Simulation summary

When chromia (space group R-3c) is calculated with r2SCAN+D4 (remark: the highest polar mode's), the zone-center TO phonon frequency is 624 cm^-1.

When β-Bi2Mo2O9 is calculated with r2SCAN+rVV10 (remark: the highest polar mode's), the zone-center TO phonon frequency is 919 cm^-1.

We ran r2SCAN+rVV10 on cubic chromium nitride and found that its zone-center TO phonon frequency is 393 cm^-1.

As measured, TlBr (Pm-3m) has a zone-centre TO phonon of 43 cm⁻¹ (table mostly at 300 K). We ran vdW-DF2 on B2 thallium bromide and found that its zone-center TO phonon frequency is 31.1 cm^-1.

When rutile magnesium fluoride (space group P42/mnm) is calculated with HSE06+D3 (remark: the highest polar mode's), the zone-center TO phonon frequency is 464 cm^-1.

Measurements on InSb (F-43m) find a zone-centre TO phonon of 22.9 meV (zinc blende, single crystal, 300 K). We ran r2SCAN+D3 on indium antimonide and found that its zone-center TO phonon frequency is 178 cm^-1.

We ran r2SCAN+U on zinc cobaltite (space group Fd-3m) (remark: the highest polar mode's) and found that its zone-center TO phonon frequency is 678 cm^-1.

When scheelite-type CaMoO4 (space group I41/a) is calculated with r2SCAN0 (remark: the highest polar mode's), the zone-center TO phonon frequency is 827 cm^-1.

Measurements on KI (Fm-3m) find a zone-centre TO phonon of 101 cm⁻¹ (table mostly at 300 K). When potassium iodide (space group Fm-3m) is calculated with r2SCAN meta-GGA, the zone-center TO phonon frequency is 101 cm^-1.

Measurements on EuSe (Fm-3m) find a zone-centre TO phonon of 134 cm⁻¹ (cubic, 2 K, IR measurement). We ran BLYP on rock-salt europium selenide and found that its zone-center TO phonon frequency is 114 cm^-1.

We ran BLYP on spinel silver molybdate (remark: the highest polar mode's) and found that its zone-center TO phonon frequency is 732 cm^-1.

In the lab, CsCl (Pm-3m) shows a zone-centre TO phonon of 99 cm⁻¹ (infrared reflectivity oscillator fit). When alpha-CsCl (space group Pm-3m) is calculated with HSE06+D3, the zone-center TO phonon frequency is 102 cm^-1.